α-cristobalite SiO2(101) with 4.9 Si-CH3 per nm², band of the symmetric C-H stretch of CH3 bonded to Si (8 modes per cell), 1.6 nm² cell; r²SCAN+rVV10 (remark: such values missed their lab check in r2SCAN+rVV10); intensity-weighted average harmonic wavenumber: 3029 cm^-1; anharmonic frequency (Morse estimate): 2903 cm^-1; harmonic frequency with H replaced by D: 2177 cm^-1
hydroxylated monoclinic ZrO2(-111), with 2.3 terminal OH, 2.3 bridging OH and 2.3 H2O per nm², etch step *Zr + *OH + HF(g) → *Zr-F + H2O(g) (HF turning OH into H2O), 1.33 nm² cell; r²SCAN+rVV10; Δμ⊥ per cell (outward positive, post-step minus pre-step surface, any gas product gone): -0.03 e Å
monoclinic InGaZnO₄ (space group P2/m), N_O–N_O pair, Ga and Zn ordered in rows, charge +3, spin 1/2, on the O site with 2 Ga and 2 Zn at a mean 1.99 Å and the O site with 1 Ga and 3 In at a mean 2.15 Å, about Cs symmetry, nucleus: O with 1 Zn at 1.94 Å and 3 In at 2.14 to 2.30 Å, 2.76 Å from the atom with the most spin, mean of 2 alike; PBEsol on HSE06 geometries; ¹⁷O hyperfine coupling (Axx + Ayy + Azz)/3: 0.04 MHz; anisotropic ¹⁷O hyperfine coupling constant b (A∥ = a + 2b): -3.92 MHz; ¹⁷O quadrupole coupling constant: 1.59 MHz; spin density integrated over the atom's Voronoi cell: 0.024 electrons
bare W(110), reaction NMe3 → C3H8N* + H* (by C-H scission; NMe3 = trimethylamine), 1.13 nm² cell, gas at 10 Pa; transition-state theory on r²SCAN+rVV10 (remark: this method missed its lab check on sticking probabilities); log10 of the net rate per site in s⁻¹ at 150 °C, for this reaction in the absence of competing ones: 4.5; log10 of the net rate per site in s⁻¹ at 250 °C, for this reaction in the absence of competing ones: 4.5; log10 of the net rate per site in s⁻¹ at 350 °C, for this reaction in the absence of competing ones: 4.4; log10 of the net rate per site in s⁻¹ at 450 °C, for this reaction in the absence of competing ones: 4.4
rearranged bare monoclinic HfO₂(001) after adsorption of 2.8 HF/nm², 1.05 nm² cell; r²SCAN+rVV10 (remark: a rebuilt layer, which a real surface needn't reach); Ev of the slab's upper half relative to E_vac: -7.43 eV; CBM of the slab's upper half vs. vacuum: -2.55 eV
Ru(0001) (clean surface), reaction [I]* + HfCp(NMe2)3 → NMe2* + [I]Hf(C5H5)(NMe2)2 (HfCp(NMe2)3 = (cyclopentadienyl)tris(dimethylamido)hafnium) at a full inhibitor layer of iodoethane (bound by EtI → C2H4* + I* + ½ H2; 2.5 per nm²), 1.57 nm² cell, gas at 10 Pa; transition-state theory on rev-vdW-DF2//r²SCAN+rVV10 (remark: not checked against measurements; from a constrained structure, not a true saddle; the final products' energy is unknown; with estimated vibrations); log10 of the net rate per site in s⁻¹ at 150 °C, for this reaction in the absence of competing ones: -26.7; log10 of the net rate per site in s⁻¹ at 250 °C, for this reaction in the absence of competing ones: -22.9; log10 of the net rate per site in s⁻¹ at 350 °C, for this reaction in the absence of competing ones: -20.3
gaseous HfCl2(NEt2), name: dichloro(diethylamido)hafnium; ωB97M-V//ωB97X-D3(BJ); Hf 5d contribution to the orbital from which the electron is removed in vertical ionisation: 62 %; Hf 6s contribution to the orbital from which the electron is removed in vertical ionisation: 31 %; proportion of the orbital vacated on vertical ionisation lying outside the occupied shells of the free atoms: 6 %; root-mean-square radius of the orbital emptied on vertical ionisation: 1.6 Å
TaF₅* + AlCl₂* -> TaF₄* + AlCl₂F* on Al-terminated Al₃Ta (110); harmonic transition-state theory on r²SCAN+rVV10//rev-vdW-DF2 (remark: the same calculation in rev-vdW-DF2 missed its lab check on barriers); log10 of the forward rate constant in site⁻¹ s⁻¹ at 200 °C and unit coverages: 12.1; log10 of the forward rate constant in site⁻¹ s⁻¹ at 300 °C and unit coverages: 12.2; log10 of the forward rate constant in site⁻¹ s⁻¹ at 400 °C and unit coverages: 12.2; common logarithm of the rate constant of the back reaction in s⁻¹ per site, at 300 °C and unit coverages: 4.5
reaction CCHCH₂CHCCH₂CH₂CHO* + O* → CCHCH₂CHCCH₂CH₂CO* + OH* on the Ir(111) surface; rev-vdW-DF2 (remark: this method missed its lab check); activation barrier from reactants adsorbed at infinite separation: 0.68 eV
N diffusion toward the bulk at the Mo(110) surface, 1.8 N atoms/nm², from its most stable site up to 2.15 Å deep to that 2.15 to 4.3 Å deep; BEEF-vdW + harmonic transition-state theory on rescaled rev-vdW-DF2 geometries and vibrations; log10 k (k in s⁻¹) at 200 °C: -2.8; log10 k (k in s⁻¹) at 300 °C: -0.1; log10 k (k in s⁻¹) at 400 °C: 1.8
amorphous Si3N4 with 4.3 NH2 and 4.3 NH per nm², (cyclopentadienyl)tris(dimethylamido)hafnium adsorbed on a full inhibitor layer of benzenethiol (bound by PhSH + NH2* → C6H5S* + NH3; 3.4 per nm²), 1.16 nm² cell; optB88-vdW//r²SCAN+rVV10 (remark: not checked against measurements; one patch of a glass that a learned potential made; the slab has a lower form); energy of molecular adsorption, with negative values meaning bound: -1.00 eV
non-crystalline In–Ga–Zn oxide with [In]:[Ga]:[Zn] = 3:1:1, O atom (bonded to 3 In and 1 Ga at 1.87 to 2.30 Å), defect-free, quenched sample 3; DFT (r2SCAN) (remark: such values missed their lab check; a learned potential made the glass); C_Q (e²qQ/h) of ¹⁷O: 2.70 MHz; quadrupolar asymmetry parameter ηQ: 0.05